First-principles data

r2SCAN+rVV10 run on C₁₂H₁₄N₆Ni in P1̄, no. 2 finished: 3d-projected electron count per Ni site in the occupied bands = 8.6, Ni 3d-band center vs. VBM (occupied states) = -1.53 eV, 2p-projected electron count per C site in the occupied bands = 2.7, C 2p-band center vs. VBM (occupied states) = -4.73 eV, 2p-projected electron count per N site in the occupied bands = 3.7, N 2p-band center vs. VBM (occupied states) = -4.80 eV
r2SCAN+U run on La₂MgCrO₆ (lanthanum magnesium chromium oxide) in P1̄, no. 2 finished: 2p-projected electron count per O site in the occupied bands = 4.9, O 2p-band center vs. VBM (occupied states) = -2.54 eV
r2SCAN+rVV10 run on Sr2Pd3Bi5 in Cmc21 finished: 4d-projected electron count per Pd site in the occupied bands = 9.4, Pd 4d-band center vs. EF (occupied states) = -3.13 eV, 6s-projected electron count per Bi site in the occupied bands = 1.8, Bi 6s-band center vs. EF (occupied states) = -11.14 eV, 6p-projected electron count per Bi site in the occupied bands = 3.5, Bi 6p-band center vs. EF (occupied states) = -3.06 eV
r²SCAN run on SrNiGe3 in I4mm finished: 3d-projected electron count per Ni site in the occupied bands = 8.9, Ni 3d-band center vs. EF (occupied states) = -2.20 eV, 4s-projected electron count per Ge site in the occupied bands = 1.6, Ge 4s-band center vs. EF (occupied states) = -8.42 eV, 4p-projected electron count per Ge site in the occupied bands = 2.9, Ge 4p-band center vs. EF (occupied states) = -3.29 eV
r²SCAN run on intermetallic Hf₄MnIr₃ in I4/mmm, no. 139 finished: 5d-projected electron count per Hf site in the occupied bands = 3.0, Hf 5d-band center vs. EF (occupied states) = -3.34 eV, 3d-projected electron count per Mn site in the occupied bands = 6.0, Mn 3d-band center vs. EF (occupied states) = -1.47 eV, 5d-projected electron count per Ir site in the occupied bands = 7.9, Ir 5d-band center vs. EF (occupied states) = -3.70 eV
r²SCAN run on AsSiV in P4/nmm, no. 129 finished: 4p-projected electron count per As site in the occupied bands = 3.5, As 4p-band center vs. EF (occupied states) = -3.90 eV
r²SCAN run on Sr₃Ni₄Ge₄ (strontium nickel germanide) in Immm, no. 71 finished: 3d-projected electron count per Ni site in the occupied bands = 9.0, Ni 3d-band center vs. EF (occupied states) = -1.71 eV, 4s-projected electron count per Ge site in the occupied bands = 1.6, Ge 4s-band center vs. EF (occupied states) = -8.70 eV, 4p-projected electron count per Ge site in the occupied bands = 3.4, Ge 4p-band center vs. EF (occupied states) = -2.68 eV
r2SCAN+rVV10 run on LaScSb2 in R-3m finished: 5d-projected electron count per La site in the occupied bands = 2.0, 4f-projected electron count per La site in the occupied bands = 0.2, La 4f-band center vs. EF (occupied states) = -1.38 eV, 3d-projected electron count per Sc site in the occupied bands = 1.7, Sc 3d-band center vs. EF (occupied states) = -1.80 eV, 5s-projected electron count per Sb site in the occupied bands = 1.6
r²SCAN run on intermetallic Y₂Au in Pnma, no. 62 finished: 4d-projected electron count per Y site in the occupied bands = 2.1, Y 4d-band center vs. EF (occupied states) = -1.64 eV, 5d-projected electron count per Au site in the occupied bands = 9.5, Au 5d-band center vs. EF (occupied states) = -5.07 eV
r²SCAN run on Ag₂MnCr₂Se₆ (silver manganese chromium selenide) in C2/m, no. 12 finished: 4p-projected electron count per Se site in the occupied bands = 4.7, Se 4p-band center vs. VBM (occupied states) = -3.22 eV
r²SCAN run on intermetallic ScAuGa in P6̄2m, no. 189 finished: 3d-projected electron count per Sc site in the occupied bands = 1.8, Sc 3d-band center vs. EF (occupied states) = -2.43 eV, 5d-projected electron count per Au site in the occupied bands = 9.5, Au 5d-band center vs. EF (occupied states) = -5.68 eV, 4s-projected electron count per Ga site in the occupied bands = 1.3, Ga 4s-band center vs. EF (occupied states) = -6.86 eV
r²SCAN run on Er3O2F5 in Pnma finished: 5d-projected electron count per Er site in the occupied bands = 1.1, Er 5d-band center vs. VBM (occupied states) = -3.07 eV, 2p-projected electron count per O site in the occupied bands = 4.9, O 2p-band center vs. VBM (occupied states) = -1.05 eV, 2p-projected electron count per F site in the occupied bands = 5.6, F 2p-band center vs. VBM (occupied states) = -3.67 eV
r²SCAN run on K3Ge2Nb3O13 in P-62m finished: 4d-projected electron count per Nb site in the occupied bands = 2.5, Nb 4d-band center vs. VBM (occupied states) = -3.46 eV, 2p-projected electron count per O site in the occupied bands = 5.0, O 2p-band center vs. VBM (occupied states) = -2.17 eV
r²SCAN run on Ca6Pd2In in Immm finished: 4d-projected electron count per Pd site in the occupied bands = 9.7, Pd 4d-band center vs. EF (occupied states) = -2.97 eV, 5s-projected electron count per In site in the occupied bands = 1.7, In 5s-band center vs. EF (occupied states) = -5.18 eV, 5p-projected electron count per In site in the occupied bands = 3.5, In 5p-band center vs. EF (occupied states) = -1.23 eV
r2SCAN+rVV10 run on Ba2PoF2 in I4/mmm finished: 5p-projected electron count per Ba site in the occupied bands = 6.0, Ba 5p-band center vs. VBM (occupied states) = -12.85 eV, 6p-projected electron count per Po site in the occupied bands = 5.3, Po 6p-band center vs. VBM (occupied states) = -1.08 eV, 2p-projected electron count per F site in the occupied bands = 5.7, F 2p-band center vs. VBM (occupied states) = -5.41 eV
r2SCAN+rVV10 run on C8H7FO2 in P21/c finished: 2p-projected electron count per C site in the occupied bands = 2.7, C 2p-band center vs. VBM (occupied states) = -5.28 eV, 1s-projected electron count per H site in the occupied bands = 0.6, H 1s-band center vs. VBM (occupied states) = -5.90 eV, 2p-projected electron count per O site in the occupied bands = 4.6, O 2p-band center vs. VBM (occupied states) = -4.47 eV
r²SCAN run on Y2Pd7Al12 in P-6 finished: 4d-projected electron count per Y site in the occupied bands = 2.0, Y 4d-band center vs. EF (occupied states) = -2.34 eV, 4d-projected electron count per Pd site in the occupied bands = 9.3, Pd 4d-band center vs. EF (occupied states) = -4.22 eV, 3p-projected electron count per Al site in the occupied bands = 2.2, Al 3p-band center vs. EF (occupied states) = -3.71 eV
r²SCAN run on intermetallic FeCoPd₄ in P4/mmm, no. 123 finished: 3d-projected electron count per Fe site in the occupied bands = 6.5, Fe 3d-band center vs. EF (occupied states) = -3.45 eV, 3d-projected electron count per Co site in the occupied bands = 7.6, Co 3d-band center vs. EF (occupied states) = -2.75 eV, 4d-projected electron count per Pd site in the occupied bands = 9.3, Pd 4d-band center vs. EF (occupied states) = -3.00 eV
r²SCAN run on Y3Sc3NiTe2 in P-62m finished: 5s-projected electron count per Te site in the occupied bands = 1.6, Te 5s-band center vs. EF (occupied states) = -12.76 eV, 5p-projected electron count per Te site in the occupied bands = 4.5, Te 5p-band center vs. EF (occupied states) = -4.58 eV
r²SCAN run on Mg₂Rh₅ZnAs₂ (magnesium rhodium zinc arsenide) in P4/mbm, no. 127 finished: 4p-projected electron count per As site in the occupied bands = 3.6, As 4p-band center vs. EF (occupied states) = -5.67 eV
r²SCAN run on Mn₂GaSe₄ (manganese gallium selenide) in Fd3̄m, no. 227 finished: 3d-projected electron count per Mn site in the occupied bands = 5.3, Mn 3d-band center vs. EF (occupied states) = -3.49 eV, 4s-projected electron count per Ga site in the occupied bands = 1.1, Ga 4s-band center vs. EF (occupied states) = -7.99 eV, 4p-projected electron count per Ga site in the occupied bands = 1.7, 4p-projected electron count per Se site in the occupied bands = 4.7
r²SCAN run on LiAc(SO4)2 in P-3m1 finished: 6d-projected electron count per Ac site in the occupied bands = 1.0, Ac 6d-band center vs. VBM (occupied states) = -3.85 eV, 5f-projected electron count per Ac site in the occupied bands = 0.4, Ac 5f-band center vs. VBM (occupied states) = -3.20 eV, 3p-projected electron count per S site in the occupied bands = 1.2, S 3p-band center vs. VBM (occupied states) = -6.22 eV
r²SCAN run on intermetallic BaNi₂Ga₂ in P2₁/c, no. 14 finished: 5p-projected electron count per Ba site in the occupied bands = 5.9, Ba 5p-band center vs. EF (occupied states) = -13.51 eV, 3d-projected electron count per Ni site in the occupied bands = 8.9, Ni 3d-band center vs. EF (occupied states) = -1.83 eV, 4s-projected electron count per Ga site in the occupied bands = 1.4, Ga 4s-band center vs. EF (occupied states) = -6.43 eV
r2SCAN+U run on Zr₃VF₁₅ (zirconium vanadium fluoride) in R3̄c, no. 167 finished: 4d-projected electron count per Zr site in the occupied bands = 1.4, Zr 4d-band center vs. VBM (occupied states) = -6.32 eV, 3d-projected electron count per V site in the occupied bands = 2.9, V 3d-band center vs. VBM (occupied states) = -2.11 eV, 2p-projected electron count per F site in the occupied bands = 5.6, F 2p-band center vs. VBM (occupied states) = -4.74 eV
r²SCAN run on Mg4Pt2GaAl in P-6m2 finished: 3p-projected electron count per Al site in the occupied bands = 2.9, Al 3p-band center vs. EF (occupied states) = -2.97 eV
r²SCAN run on Ni₂Al₂Si (nickel aluminum silicide) in P3̄m1, no. 164 finished: 3d-projected electron count per Ni site in the occupied bands = 8.9, Ni 3d-band center vs. EF (occupied states) = -3.06 eV, 3p-projected electron count per Al site in the occupied bands = 2.3, Al 3p-band center vs. EF (occupied states) = -4.56 eV, 3p-projected electron count per Si site in the occupied bands = 2.9, Si 3p-band center vs. EF (occupied states) = -5.04 eV
r²SCAN run on Mn3Fe2SiC in Cmcm finished: 2p-projected electron count per C site in the occupied bands = 3.6, C 2p-band center vs. EF (occupied states) = -5.13 eV
r²SCAN run on Ti4C2BiSb in P-6m2 finished: 3d-projected electron count per Ti site in the occupied bands = 2.9, Ti 3d-band center vs. EF (occupied states) = -2.54 eV, 2p-projected electron count per C site in the occupied bands = 3.4, C 2p-band center vs. EF (occupied states) = -3.63 eV, 6s-projected electron count per Bi site in the occupied bands = 1.8, Bi 6s-band center vs. EF (occupied states) = -11.84 eV
r2SCAN+U+rVV10 run on Br₂CuFRb in P2₁/m, no. 11 finished: 2p-projected electron count per F site in the occupied bands = 5.7, F 2p-band center vs. VBM (occupied states) = -3.09 eV
r²SCAN run on intermetallic Y₂CuGa in P4/mmm, no. 123 finished: 4p-projected electron count per Ga site in the occupied bands = 2.3, Ga 4p-band center vs. EF (occupied states) = -1.90 eV
r²SCAN run on ordered Rb₀.₅Na₀.₅Hg₂ in P6/mmm, no. 191 finished: 4p-projected electron count per Rb site in the occupied bands = 6.0, Rb 4p-band center vs. EF (occupied states) = -12.53 eV, 5d-projected electron count per Hg site in the occupied bands = 10, Hg 5d-band center vs. EF (occupied states) = -7.50 eV
r²SCAN run on B₂O₉P₂Rb₂ in P1̄, no. 2 finished: 2p-projected electron count per O site in the occupied bands = 5.0, O 2p-band center vs. VBM (occupied states) = -2.98 eV